| formula | symmetry | system | functional | remark | result |
|---|---|---|---|---|---|
| ZnHg3S2Te2 | R3m, No. 160 | on the lattice of CdHg3S2Te2 | PET-MAD-S 1.6 (machine-learned potential) | - | frequency of the lowest Γ-point optical mode (negative values denote imaginary frequencies) 13.27 cm^-1 |
| YZn2Ga2 | I4/mmm, No. 139 | at 3 GPa | hybrid DFT (HSE06) | - | frequency of the lowest Γ-point optical mode (negative values denote imaginary frequencies) 89.88 cm^-1 |
| MnCuZn6 | P4/mmm | +2% biaxial strain in the (001) plane | DFT (r2SCAN) | - | frequency of the lowest Γ-point optical mode (negative values denote imaginary frequencies) 70.79 cm^-1 |
| ordered Zr0.5Ti0.5C | Pmmn, No. 59 | - | hybrid DFT (HSE06) | - | frequency of the lowest Γ-point optical mode (negative values denote imaginary frequencies) 195.2 cm^-1 |
| Ga4AlSbAs4 | R3m | - | DFT (PBEsol) | - | frequency of the lowest Γ-point optical mode (negative values denote imaginary frequencies) 37.38 cm^-1 |
| Li3CoO4 | Cmmm | - | DFT (r2SCAN) | not the ground state | frequency of the lowest Γ-point optical mode (negative values denote imaginary frequencies) 190.8 cm^-1 |
| BaBiAsO6 | P312, No. 149 | - | DFT (LDA) | - | frequency of the lowest Γ-point optical mode (negative values denote imaginary frequencies) 96.19 cm^-1; average ε∞ 4.192; direction-averaged n(0) 2.047; Δn (ne − no) -0.306 |
| Hg3S2Te | R3m, No. 160 | - | PET-OMAD-S (machine-learned potential) | - | frequency of the lowest Γ-point optical mode (negative values denote imaginary frequencies) 16.38 cm^-1 |
| NiAuTe | F-43m, No. 216 | - | DFT (r2SCAN) | - | frequency of the lowest Γ-point optical mode (negative values denote imaginary frequencies) 92.26 cm^-1 |
| Hf2MoSiC4 | P3m1, No. 156 | +1.5% uniaxial strain along [1-100] | DFT (r2SCAN) | - | frequency of the lowest Γ-point optical mode (negative values denote imaginary frequencies) 36.53 cm^-1 |
| Rb2VCl3F | Immm, No. 71 | +1.6% uniaxial strain along [001] | DFT (PBEsol) | not the ground state | frequency of the lowest Γ-point optical mode (negative values denote imaginary frequencies) 46.16 cm^-1 |
| ScBiS2 | C2/c | -2.4% uniaxial strain along [010] | MACE-MPA-0 (machine-learned potential) | - | frequency of the lowest Γ-point optical mode (negative values denote imaginary frequencies) 37.96 cm^-1 |
| NiAuPb2 | P-3m1 | - | DFT (r2SCAN) | - | frequency of the lowest Γ-point optical mode (negative values denote imaginary frequencies) 76.53 cm^-1 |
| In3AlSb2As2 | C2 | at 1 GPa | SevenNet-l3i5 (machine-learned potential) | - | frequency of the lowest Γ-point optical mode (negative values denote imaginary frequencies) 45.52 cm^-1 |
| Zr4Ge2CN | P-3m1, No. 164 | - | hybrid DFT (HSE06) | - | frequency of the lowest Γ-point optical mode (negative values denote imaginary frequencies) 82.05 cm^-1 |
| CuGaGe | F-43m, No. 216 | - | DFT (PBEsol) | - | frequency of the lowest Γ-point optical mode (negative values denote imaginary frequencies) 147.3 cm^-1; electron-phonon coupling strength λ 0.572; 300 K electron mean free path 9.407 nm |